Computed values

revPBE run on Ti2SiGe (P-6m2), (010) slab, 3.5 Å thick film finished: calculated bandgap energy = 0.00 eV
DFT-PBE run on NbSiC2 (P3m1) finished: lattice parameter along the a axis = 3.212 Å, lattice parameter c = 16.58 Å
DFT-PBEsol run on Ta (tantalum metal) (Im-3m), (110) slab, 11.6 Å thick film finished: specific surface energy = 2.60 J/m2; vs experiment: Ta (bcc, Im-3m): mean surface energy = 2.9 J/m² (value for 0 K)
DFT-r2SCAN run on MoTa4S10 (Cm), two-dimensional structure, 2 monolayers finished: calculated bandgap energy = 0.00 eV